| compound | system | functional | remark | result |
|---|---|---|---|---|
| α-cristobalite SiO2(101) with 2.4 OSiMe3 and 2.4 OH per nm² | band of the rock of CH3 bonded to Si (mixed with the antisymmetric Si-C stretch of CH3 bonded to Si; motion of the slab's own bonds; the 2nd highest in wavenumber of 3 such; 6 modes per cell) at the reacting site after the step O-H* + SiMe3(NMe2) → O-SiMe3* + HNMe2, 1.6 nm² cell | r2SCAN+rVV10 | not checked against measurements; one of several forms of this termination; the product may have lower forms; less sure, as it couples to atoms that were held | infrared intensity (per cell, field normal to the surface) 36 km/mol |
| germanium (100)-(2×1) surface with one SH group and one hydrogen atom per dimer and the groups lined up on one side of the row | band of the bend of GeH bonded to three Ge (2 modes per cell) at the reacting site before the step S-H* + MoO2Cl2 → S-MoO2Cl* + HCl, cell area 1.3 nm² | DFT-PBEsol | not checked against measurements; rough, from few k-points | infrared intensity (per cell, summed over both in-plane directions) 1100 km/mol |
| pristine Mo(110) slab | band of the rock of CH3 bonded to N (the 3rd highest in wavenumber of 4 such; one mode per cell) at the reacting site before the step NMe2* → NMe* + CH3* (earlier: NMe2 is adsorbed alone), cell area 1.1 nm² | DFT-PBEsol | not checked against measurements | infrared intensity (per cell, field normal to the surface) 0.0 km/mol |
| 4H-SiC(0001):OH (1 OH per top Si) | band of the bend of OH bonded to Si (the higher in wavenumber of 2 such; one mode per cell) at the reacting site before the step O-H* + HfCl4 → O-HfCl3* + HCl, cell area 1.0 nm² | rev-vdW-DF2 | not checked against measurements; an idealized termination | infrared intensity (per cell, field normal to the surface) 330 km/mol |
| amorphous Si3N4 with 4.3 NH2 and 4.3 NH per nm² | band of the Si-N stretch of NH2 bonded to Si (2 modes per cell) at the reacting site after the step N-H* + Hf(NMe2)4 → N-Hf(NMe2)3* + HNMe2, 1.2 nm² cell | DFT-PBEsol | not checked against measurements; one small patch, and a learned potential made the glass; the product may have lower forms; rough, from few k-points | infrared intensity (per cell, summed over both in-plane directions) 47 km/mol |
| Si(100)-(2×1), with one H on each dimer atom | band of the skeletal bend at CH bonded to two C and Hf (mixed with the bend of CH bonded to two C and Hf; the highest in wavenumber of 3 such; 2 modes per cell) at the reacting site after the step Si-H* + Hf(MeCp)2Me(OMe) → Si-Hf(MeCp)2(OMe)* + CH4, 1.2 nm² cell | DFT-PBEsol | not checked against measurements; the product may have lower forms | infrared intensity (per cell, field normal to the surface) 6.3 km/mol |
| aminated monoclinic HfO2(001) covered with bridging NH2 (3.8 per nm²) and bridging OH (3.8 per nm²) | band of the scissor of NH2 bonded to two Hf (2 modes per cell) at the reacting site after the step N-H* + HfCl4 → N-HfCl3* + HCl, cell area 1.1 nm² | r2SCAN+rVV10 | not checked against measurements; the product may have lower forms | infrared intensity (per cell, field normal to the surface) 24 km/mol |
| amorphous InGaZnO4 surface model (OH coverage = 6.9 nm⁻²) | band of the Hf-O stretch of O bonded to Hf and In (mixed with the In-O stretch of O bonded to Hf and In; one mode per cell) at the reacting site after the step O-H* + O-HfCl3* → (O)2HfCl2* + HCl (earlier: HfCl4 binds at O-H and loses Cl as HCl), cell area 1.2 nm² | DFT-PBEsol | not checked against measurements; one small patch, and a learned potential made the glass; the product may have lower forms | infrared intensity (per cell, field normal to the surface) 120 km/mol |
| hydroxylated α-Al2O3(0001) (15.3 bridging OH/nm²) | band of the bend of OH bonded to two Al (the 2nd highest in wavenumber of 3 such; one mode per cell) at the reacting site before the step O-H* + HfBr4 → O-HfBr3* + HBr, cell area 1.4 nm² | r2SCAN+rVV10 | not checked against measurements; less sure, as it couples to atoms that were held | infrared intensity (per cell, field normal to the surface) 0.0 km/mol |
| pristine Ru(0001) slab | band of the antisymmetric Mo-F stretch of F bonded to Mo and Ru (the higher in wavenumber of 2 such; one mode per cell) at the reacting site after the step MoF6 → MoF5* + F*, cell area 1.0 nm² | DFT-PBEsol | not checked against measurements; the product may have lower forms | infrared intensity (per cell, field normal to the surface) 0.0 km/mol |